crystal	space group	functional	remark	result
ScSe2	#12	HSE03	-	computed E_g 0.00 eV
V4Si3Ge	#146	DFT (LDA)	doubtful: it includes the strain energy of another functional's geometry	formation energy from the elements -0.45 eV atom⁻¹
CaB2GeO6	#148	GW (G0W0@r²SCAN)	-	computed smallest direct gap 7.926 eV
K2MnF2Cl4	I4/mmm	DFT-r2SCAN	doubtful	direction-averaged hole mass m_h (harmonic mean) 1.299 m₀